Simulation summary

We ran r²SCAN ΔSCF on r²SCAN+rVV10 geometries on an O atom (in C3H9O4Si; bonded to 2 O) of the adsorbed product of the step O-SiHMe(OEt)* + O3 → O-SiH(OEt)(OOOMe)* (earlier: SiHMe(OEt)2 binds at O-H and loses OEt as EtOH) on α-cristobalite SiO$_2$(101) surface with 4.9 single silanol groups per nm² (coverage 0.61 × 10¹⁴ cm⁻²) (remark: not checked against measurements; the product may have lower forms) and found that its initial-state part of the O 1s shift (relative to O bonded to 2 O in gaseous O3) is -4.56 eV.

When a surface O atom (bonded to Hf, and to O of the adsorbate; 0.1 Å below the adsorbate-free surface's top heavy atom) beside intact adsorbed RuO4 on bare monoclinic HfO2(001) (coverage 0.95 per nm²) is calculated with r²SCAN ΔSCF on r²SCAN+rVV10 geometries (remark: its lab check passed, but had no case like this; the surface is metastable, as it has a lower form; a bond of the surface opens), the initial-state part of the O 1s shift (relative to the substrate's own line) is 1.49 eV.

We ran r²SCAN ΔSCF on r²SCAN+rVV10 geometries on a surface O atom (bonded to 4 La; 0.7 Å below the adsorbate-free surface's top heavy atom) beside intact adsorbed acetylacetone (enol) on unfunctionalized (0001) face of hexagonal La$_2$O$_3$ (coverage 0.83 × 10¹⁴ cm⁻²) (remark: its lab check passed, but had no case like this; the substrate's O line converged slowly; at best metastable, as a reacted form is lower) and found that its initial-state part of the O 1s shift (relative to the substrate's own line) is -0.22 eV.